{"formula": "rhombohedral LaAlO₃", "sg": "R3̄c", "case": "Li on the Al site", "xc": "DD-RSH-CAM", "distance between Li and its nearest neighbor O in the +2 charge state [angstrom]": 1.79, "off-center displacement of Li (charge state +2) [angstrom]": 0.32, "distance between Li and its nearest neighbor O in the 0 charge state [angstrom]": 1.84, "off-center displacement of Li (charge state 0) [angstrom]": 0.25, "distance between Li and its nearest neighbor O in the -2 charge state [angstrom]": 2.02, "off-center displacement of Li (charge state -2) [angstrom]": 0.00}